DFT results

Task: estimate the DFT-HSE06 result for a (110) slab of Au4Si (approximately 8 Å thick, with Cd on the outermost Au sites).
Answer: calculated electronic band gap 0.00 eV

Q: What does DFT-r2SCAN give for YLuNi2In4 (Amm2, No. 38)?
A: The atomic volume is 20.2 Å³ per atom.